First-principles data

Sb substituting for Cu at the Σ9 (221)[1-10] symmetric tilt grain boundary in fcc Cu, one Sb atom per 0.39 nm² of boundary, pulled along its normal at 0 K with the lateral lattice held, 80-site bicrystal 5.1 Å across at its narrowest with boundaries 12 Å apart by GGA-PBEsol (remark: not checked against measurements) -> change in ideal tensile strength relative to the clean grain boundary -11.7 %
amorphous oxide of Ga and Zn in the atomic ratio 2:1, O atom (bonded to 2 Ga and 1 Zn; 2.75 Å from the defect) at an O vacancy holding two H (charge 0; as two H on metals; the missing O was bonded to 2 Ga and 1 Zn; nearest metals Ga at 2.0 Å, Zn at 2.0 Å, Ga at 2.3 Å, Ga at 3.2 Å and Ga at 3.2 Å) by r2SCAN meta-GGA (remark: such values missed their lab check; a learned potential made the glass) -> ¹⁷O quadrupolar coupling constant C_Q 5.61 MHz, asymmetry parameter η of the electric field gradient tensor 0.41